Calculated properties

H-covered Si0.5Ge0.5(100)(2×1) (two H per dimer, one on each atom), recoil ejection of H from the surface, H on top of the slab with 1 H-Ge bond to the surface, kicked 50° off the outward normal along a random unobstructed azimuth, 1.22 nm² lateral cell, 0 K by r²SCAN molecular dynamics (remark: not checked against measurements; a weaker kick sends it skimming sideways, and might free it in the end; from the kinematics of one elastic head-on hit from behind, so not a sputtering threshold) -> minimum He ion energy needed to transfer the threshold recoil energy 6.13 eV, minimum Ne ion energy needed to transfer the threshold recoil energy 21.7 eV, minimum Ar ion energy needed to transfer the threshold recoil energy 41.0 eV, minimum Kr ion energy needed to transfer the threshold recoil energy 83.9 eV, minimum Xe ion energy needed to transfer the threshold recoil energy 130 eV, min. e-beam energy for threshold recoil 1.81 keV
reaction Hf(NH2)(Cp)* → Hf(NH2)* + (Cp)* on Hf/N-terminated HfN(100) by harmonic transition-state theory on rev-vdW-DF2 (remark: this method missed its lab check on barriers; the saddle has no imaginary mode on a rigid slab; close to its periodic image, so may depend on the cell's size; DFT didn't follow the whole path) -> log10 k_fwd (s⁻¹) at 200 °C -6.0, log10 k_fwd (s⁻¹) at 300 °C -2.7, log10 k_fwd (s⁻¹) at 400 °C -0.3, log10 of the site-normalized backward rate constant in s⁻¹ at unit coverages, 300 °C 7.6
intermediate of the gas-phase ligand exchange Ni(acac)2 + SiH3N(CH3)2 → Ni(N(CH3)2)(acac) + SiH3OC(CH3)(CHC(CH3)(O)), triplet, with both the old and the new bonds; acac: acetylacetonate by ωB97X-D3(BJ) -> length of the extra nickel-silicon bond connecting the two reaction partners 2.55 Å, Ni-Si MBO (additional reactant–reactant bond) 0.27, length of the extra nickel-hydrogen bond connecting the two reaction partners 1.68 Å, Ni-H MBO (additional reactant–reactant bond) 0.46, Hirshfeld fragment charge (first reactant) 0.13 e, net spin population (α − β) on the first reactant moiety 1.80
aqueous-phase scission of the gallium–oxygen bond in Ga(OH)F(H2O)-OGa(OH)2(H2O) (a molecular model for Ga2O3) by H2O2 (whose oxygen–oxygen bond stays intact), microsolvated by 3 extra waters, 1 mol/L etchant, metal binds the entering ligand first by r²SCAN-D4/SMD//B3LYP-D4 (remark: this method missed its lab check; the change with temperature is unreliable; the metal has fewer neighbors than in many solids, so may react far more easily than its film; the metal may hold too few waters; ωB97M-V's barriers on metals are below measured ones; forms with a further bridge, which can be much lower, were left out) -> log10 of the pseudo-first-order Eyring rate constant per bond in s⁻¹ at 80 °C and 1 mol/L etchant 7.5
zircon-type hafnium orthosilicate, oxygen vacancy paired with a substitutional fluorine impurity at the oxygen site, charge 0, spin 1/2, about Cs symmetry, nucleus: O with 1 Si at 1.63 Å and 2 Hf at 2.12 to 2.25 Å, 3.03 Å from the atom with the most spin, mean of 2 alike by DD-PBE0 on HSE06 geometries (remark: this charge is never the stable one; the sign means little, as η is near 1) -> ¹⁷O NQCC -2.90 MHz
c-elemental silicon, interstitial lithium paired with substitutional gold, M_tot = 3 μ_B at q = +1, M_tot = 2 μ_B at q = 0 by DD-r²SCAN (remark: the spin is unsure) -> (0/+) donor level above the valence band 0.25 eV, (0/+) donor level below the conduction band 0.90 eV
oxidation of the Ge–Ge bond in the germanium cluster model Ge(GeH3)3–GeH3 by ClO⁻ in aqueous solution, oxidation in a single elementary step, 1 molar etchant, 3 more waters included explicitly by LC-ωPBE-D3(BJ)/SMD//B3LYP-D4 (remark: this method missed its lab check; the change with temperature is unreliable; only the oxidant's O transfer was searched, and its Cl transfer may be much faster; ωB97M-V's barriers for Ge and SiGe are far above those from measured etch rates) -> log10 of the pseudo-first-order Eyring rate constant per bond in s⁻¹ at 80 °C and 1 mol/L etchant -9.4
an extra Rh atom in amorphous In2O3, Fermi level at mid-gap by r²SCAN+rVV10 on r²SCAN geometries (remark: not checked against measurements; a learned potential made the glass; charge or spin leaves the guest in some cells) -> lowest-energy charge state 3 e
reaction Cu(hfac)(cod)* → Cu(cod)* + hfac* on Al-terminated θ-CuAl2(001) precovered with 15.9 Al per nm², 1.83 nm² cell, cod: 1,5-cyclooctadiene, hfac: hexafluoroacetylacetonate by harmonic transition-state theory on RPBE//rev-vdW-DF2 (remark: the saddle has no imaginary mode on a rigid slab; may be too fast, as any rise to the separated fragments isn't counted) -> common logarithm of the reaction probability per molecule striking the surface from the gas at 300 °C -0.6
α-aluminium oxide [R-3c], substitutional copper impurity at the aluminum site, M_tot = 2 μ_B at q = 0, M_tot = 1 μ_B at q = -1 by HISS (remark: the carrier changes its orbital on the way; such barriers missed their lab check, and real ones can be far lower) -> hole capture barrier Eb (classical, CCD, initial charge state q = -1) 0.61 eV, Eb (Marcus), hole capture, q = -1 0.49 eV
reaction IrCl(CO)3* → Ir(CO)3* + Cl* on Si-terminated IrSi(011) (axes b < a < c) precovered with 3.8 N(CH3)2 per nm², surface cell area 1.57 nm² by optB88-vdW//rev-vdW-DF2 (remark: the same calculation in rev-vdW-DF2 missed its lab check on clean surfaces' barriers; any barrier to entering the layer is left out) -> saddle-point energy with respect to the gaseous reactant -2.18 eV
pristine InAs (110) facet, C atom (in CH3O; bonded to 3 H and O) of the adsorbed product of the step MeOH → OMe* + H* (MeOH dissociates at a bond to H), at a coverage of 0.64/nm² by HSE06 ΔSCF on r²SCAN+rVV10 geometries (remark: its lab check passed, but had no case like this; the product may have lower forms) -> C 1s core ionization energy (relative to the vacuum level of the surface with no adsorbate, calibrated using one experimental peak) 289.96 eV
interstitial H near the interface of ZrO2/SiO2 on Si(001), 1.3 Å into the amorphous SiO2 from interface 1, the upper (001) face of Si against SiO2, bonded to 1 O at charge +1, bonded to 1 Si at charge -1, Fermi level at the VBM of Si, against H2 molecules by HSE06 (remark: one site in one model; not converged with the cell's size; its depth differs with its charge; not checked against measurements) -> formation energy of the -1 charge state 1.83 eV
melt-quenched amorphous InGaZnO4 (quench rate 3 K/ps), In atom (bonded to 5 O at 2.04 to 2.52 Å), defect-free, melt-quenched sample 6 by HSE06 on r²SCAN geometries (remark: such values missed their lab check, which had only other elements; a learned potential made the glass) -> ¹¹⁵In NMR quadrupolar coupling parameter C_Q -277 MHz
PtF4 adsorbed on Si-terminated PtSi(011) (axes b < a < c) precovered with 12.7 Pt per nm², 1.58 nm² cell by optB88-vdW//rev-vdW-DF2 (remark: the same calculation in rev-vdW-DF2 missed its lab check on clean surfaces; the surface itself rearranges; the layer rearranges into a lower form than its reference; an adsorbed state may be short-lived; the layer is metastable) -> adsorption energy, with more negative values meaning stronger binding -3.90 eV, adsorption energy difference from the bare surface (positive if weaker) 1.76 eV
HfO2(001) (monoclinic, clean surface), surface O atom (bonded to 2 Hf, and to Hf of the adsorbate; level with the adsorbate-free surface's top heavy atom; one of 2 alike) beside intact adsorbed Hf(NMe2)4, at a coverage of 0.95/nm² by r²SCAN ΔSCF on r²SCAN+rVV10 geometries (remark: its lab check passed, but had no case like this; the surface is metastable, as it has a lower form; partly dissociated, with a bond stretched by over 18%; includes a rearrangement of the slab) -> O 1s core ionization energy (relative to the vacuum level of the surface with no adsorbate, calibrated using one experimental peak) 535.61 eV, binding energy offset of the oxygen 1s photoemission peak from the substrate's own peak -0.43 eV, ΔBE_initial(O 1s) vs. substrate peak -0.42 eV, final-state (screening) contribution to the O 1s binding energy shift from the substrate line -0.01 eV